Simulation summary

Formula; Space group; Functional; Shear modulus [GPa]; Young's modulus [GPa]
MgGa6Al5Nb3O24; Cm; DFT (r2SCAN); 87; 223